Simulation summary

r²SCAN+rVV10 gives Sc4TlS2 (Cmcm) a formation energy of -1.42 eV/atom.

r2SCAN predicts that La16Pd15GeSb32 (I-42m) has a formation energy of -0.96 eV/atom.

r²SCAN+rVV10 predicts that CaB2C4 (Amm2) has a formation energy of -0.32 eV/atom.

r2SCAN predicts that CoAl35As36 (P-3m1) has a formation energy of -0.29 eV/atom.